gas-phase reaction of IrCl₃ with HCl giving the oxidative-addition product IrHCl₄
functional: PW6B95-D3(BJ)//ωB97X-D3(BJ)
remark: the same calculation in ωB97M-V missed its lab check on transition metals' reaction enthalpies; strong spin-orbit coupling is left out
enthalpy of reaction at 298 K: -29.6 kJ mol⁻¹

gas-phase reaction Zr(N(CH3)2)3Cp → ZrH(N(CH3)2)2Cp + CH3NCH2
functional: optB88-vdW//PBE0-D3(BJ)
remark: not checked against measurements
reaction enthalpy at 298 K: 175.8 kJ mol⁻¹

gas-phase protolysis Ni(CH2CHCH2)Cp + HI → NiCpI + CH3CHCH2
functional: PBE0-D3(BJ)//ωB97X-D3(BJ)
remark: the same calculation in ωB97M-V missed its lab check on transition metals' reaction enthalpies
enthalpy of reaction at 298 K: -98.4 kJ mol⁻¹

gas-phase reaction Cd(NEtMe)2 → CdH(NEtMe) + MeN=CHMe
functional: CCSD(T)//PBE0-D3(BJ)
remark: not checked against measurements
reaction enthalpy at 298 K: 51.3 kJ mol⁻¹

bimolecular gas-phase insertion step SiH₂ + RuOF₄ → RuO(SiH₂F)F₃
functional: PW6B95-D3(BJ)//ωB97X-D3(BJ)
remark: the same calculation in ωB97M-V missed its lab check on transition metals' reaction enthalpies; a species has a lower, rearranged form
enthalpy of reaction at 298 K: -455.1 kJ mol⁻¹

the gas-phase protolysis BCl3 + NH3 → BCl2NH2 + HCl
functional: CCSD(T)//ωB97X-D3(BJ)
enthalpy of reaction at 298 K: -53.3 kJ mol⁻¹

the gas-phase protolysis InCl3 + CH3OH → In(CH3O)Cl2 + HCl
functional: PBE0-D3(BJ)//ωB97X-D3(BJ)
enthalpy of reaction at 298 K: 84.2 kJ mol⁻¹

gas-phase reaction WMe6 + NH3 → WMe5(NH2) + CH4
functional: r2SCAN-D4//PBE0-D3(BJ)
remark: not checked against measurements
reaction enthalpy at 298 K: -92.2 kJ mol⁻¹

gas-phase abstraction Ru(chd)(CO)3 + Cl → Ru(cyclo[CH2CHCHCHCHCH])(CO)3 + HCl, chd: 1,3-cyclohexadiene
functional: PW6B95-D3(BJ)//ωB97X-D3(BJ)
remark: the same calculation in ωB97M-V missed its lab check on transition metals' reaction enthalpies
enthalpy of reaction at 298 K: -73.8 kJ mol⁻¹

gas-phase oxidative addition WCp2 + NH3 → WH(NH2)Cp2
functional: r2SCAN-D4//ωB97X-D3(BJ)
remark: the same calculation in ωB97M-V missed its lab check on transition metals' reaction enthalpies; strong spin-orbit coupling is left out
enthalpy of reaction at 298 K: -111.3 kJ mol⁻¹

gas-phase reaction Al(CH2CHCH2)Cl2 → Al(CH2CHCH2)Cl + Cl
functional: r2SCAN+rVV10//PBE0-D3(BJ)
remark: not checked against measurements
reaction enthalpy at 298 K: 460.9 kJ mol⁻¹

gas-phase ligand-exchange reaction Ta(CH₃)₃Cl₂ + BH₃ → TaH(CH₃)₃Cl + BH₂Cl
functional: r2SCAN-D4//ωB97X-D3(BJ)
remark: not checked against measurements
enthalpy of reaction at 298 K: 84.5 kJ mol⁻¹